- amorphous In-Ga-Zn oxide (In:Ga:Zn = 10:1:1), In atom (neighbours O at 2.06, 2.10, 2.15, 2.23 and 2.33 Å; nearest metal In at 2.96 Å; 2.34 Å from the defect) at an O vacancy (charge +1; the missing O was bonded to 2 In and 1 Ga; nearest metals Ga at 2.0 Å, In at 2.3 Å, In at 2.7 Å, Zn at 3.6 Å and Ga at 3.8 Å): LAK on r2SCAN geometries (remark: not checked against measurements; a learned potential made the glass; the isotropic part lacks core polarization; this form is never the stable one in HSE06) isotropic hyperfine parameter a for In-115 360 MHz, smallest-magnitude principal value of the ¹¹⁵In hyperfine tensor 334 MHz, principal hyperfine parameter Aii of ¹¹⁵In (second largest in magnitude) 336 MHz, principal hyperfine parameter Aii of ¹¹⁵In (largest in magnitude) 410 MHz
- insertion channel of the gas-phase SiCl2 + MoO2Br2 reaction leading to MoO2(SiBrCl2)Br: ωB97X-D3(BJ) (remark: a species has a lower, rearranged form) 298 K reaction entropy at 1 bar -160.0 J/(mol K), change in zero-point energy on reaction 4.8 kJ mol⁻¹
- amorphous In-Ga-Zn oxide (In:Ga:Zn = 5:1:6), Zn atom (neighbours O at 1.88, 1.90 and 1.92 Å; nearest metal Zn at 3.00 Å; 2.13 Å from the defect) at an O vacancy (charge +1; the missing O was bonded to 1 In, 1 Ga and 1 Zn; nearest metals Ga at 1.8 Å, Zn at 2.1 Å, In at 2.4 Å, Zn at 3.3 Å and Zn at 3.8 Å): LAK on r2SCAN geometries (remark: a learned potential made the glass; it may ionize in a larger cell; this form is never the stable one in HSE06) s-channel spin population in the atom's projector augmented-wave sphere 0.002 electrons, p-orbital spin population in the atom's PAW sphere 0.009 electrons, local d spin magnetization in the PAW sphere 0.011 electrons
- alpha-cristobalite SiO2 (101) surface carrying 4.9 × 10¹⁴ single silanols/cm², band of the O-H stretch of weakly hydrogen-bonded OH bonded to Si (one mode per cell) at the reacting site after the step O-H* + Hf(OMe)4 → O-Hf(OMe)3* + MeOH, 1.6 nm² cell: DFT-PBEsol (remark: the product may have lower forms) d_avg of the bonds involved in the stretching mode 0.980 Å
- bixbyite In2O3 (space group Ia-3), Mg on In's site, C2-symmetric In site, charge -1, no free-carrier scattering: r2SCAN + T-matrix and Boltzmann transport (remark: this method missed its lab check on dopants that give free carriers; the defect's scattering is probably a little low) κph (T = 300 K, n_def = 1 × 10¹⁷ cm⁻³) 13.4 W m-1 K-1, lattice thermal conductivity at room temperature for a defect concentration of 1 × 10¹⁸ cm⁻³ 13.4 W m-1 K-1, lattice thermal conductivity (LTC) with 1 × 10^19 defects/cm^3 at room temperature 13.4 W m-1 K-1, lattice thermal conductivity at room temperature for a defect concentration of 1 × 10²⁰ cm⁻³ 12.7 W m-1 K-1, κL at room temperature with 1 × 10²¹ defects/cm³ 9.76 W m-1 K-1
- Si, (N_Si–Al_Si) defect complex, charge -1, spin 1/2, about Cs symmetry: r2SCAN on HSE06 geometries spin population summed over all Al atoms 0.01 electrons, spin population summed over all N atoms 0.08 electrons, spin population summed over all Si atoms 0.91 electrons
- biaxially strained (−1.5%) clean Si(001)-(2×1), reaction Sn (adatom) + Si (top layer) → Sn (top layer) + Si (adatom) (incorporation of an adatom), 2.29 nm² cell: RPBE//r2SCAN+rVV10 (remark: not checked against measurements) incorporation energy (negative if favorable) 0.28 eV
- 2H-WSe2 (space group P63/mmc), interstitial Ag: DFT-HSE06 (remark: a lower state may be missing; this method missed its lab check) highest stable charge q 1 e, lowest stable charge state q 0.00 e
- free-standing (100) film of 4 cation layers cut from body-centred tetragonal (P42/mnm) GaN, indexed on a 5.5 × 5.5 × 3.2 Å cell, bare: r2SCAN+rVV10 (remark: not checked against measurements) cation Bader charge averaged over cation layer 1 on both sides (layer 1 = outermost) 1.60 e, cation Bader charge averaged over cation layer 2 on both sides (layer 1 = outermost) 1.63 e
- amorphous InGaZnO4 generated with a cooling rate of 3 K/ps, O atom (neighbours Ga at 1.94 Å (which has 5 O), Zn at 2.00 Å (4 O), Zn at 2.00 Å (4 O), Ga at 2.05 Å (4 O); 2.39 Å from the defect) at interstitial H (charge -1; as H on metal; nearest metals Ga at 1.7 Å, Zn at 1.9 Å, Ga at 2.4 Å, Ga at 2.6 Å and Ga at 3.2 Å): DFT-r2SCAN (remark: such values missed their lab check; a learned potential made the glass; usually not the lowest form at this charge) oxygen-17 quadrupolar coupling C_Q 1.99 MHz, EFG tensor asymmetry 0.82
- (-1 7 -6)/(-2 3 -1) asymmetric tilt grain boundary with a 33.3° misorientation about [111] in fcc Cu: PBEsol + Landauer transport (remark: the same calculation in r2SCAN missed its lab check) specific resistance (resistance × area) 0.255 fΩ m², average reflection probability R for electrons incident from the (-1 7 -6) grain 23.5 %, average reflection probability R for electrons incident from the (-2 3 -1) grain 22.2 %, area-normalised Landauer conductance, G/A 0.8950 ×10¹⁵ S/m²
- a single Mo adatom on TiN(111), with a full layer of O in the places of the next N: r2SCAN+rVV10 (remark: an idealized termination) adatom–O bond length (shortest) at the most stable site 1.98 Å, vertical adatom height in the most favourable adsorption site, referenced to the clean surface's outermost atom 0.93 Å, Bader charge q in the most favorable site 1.15 e, absolute value of the Hirshfeld-projected spin moment on the adatom, most stable site 0.00 μB
- amorphous In-Ga-Zn oxide (In:Ga:Zn = 1:1:4), O atom (bonded to 1 In, 2 Ga and 1 Zn; 2.76 Å from the defect) at an O vacancy (charge 0; the missing O was bonded to 1 Ga and 3 Zn; nearest metals Zn at 1.5 Å, Ga at 1.6 Å, Zn at 2.2 Å, Zn at 2.6 Å and Zn at 2.8 Å): HSE06 on r2SCAN geometries (remark: such values missed their lab check; a learned potential made the glass; includes a lasting rearrangement of the glass) oxygen-17 quadrupolar coupling C_Q -1.20 MHz
- gaseous SiH(NHtBu), name: (tert-butylamido)hydridosilicon: PBE0-D3(BJ)//ωB97X-D3(BJ) (remark: not checked against measurements) vertical ionization energy 8.19 eV, ionization energy (adiabatic) 7.77 eV
- non-crystalline TiO2 with 4.1 surface OH groups per square nanometer, bis(ethylcyclopentadienyl)ruthenium adsorbed on a full inhibitor layer of pyridine (bound by pyridine + H* → C5H6N*; 1.4 per nm²), less one molecule per cell,, 1.46 nm² cell: rev-vdW-DF2//r2SCAN+rVV10 (remark: not checked against measurements; one patch of a glass that a learned potential made) adsorption energy for molecular (undissociated) adsorption, negative if favorable -0.81 eV
- fluorinated hexagonal La2O3(0001), with 15.0 F per nm², surface O atom (bonded to 4 La; 2.3 Å below the surface's top heavy atom): HSE06 ΔSCF on r2SCAN+rVV10 geometries (remark: its lab check passed, but had no case like this; one of several forms of this termination; the surface is metastable, as it has a lower form; a little less sure, as it converged slowly) O 1s CEBE (vs. vacuum, calibrated to one measured line) 534.58 eV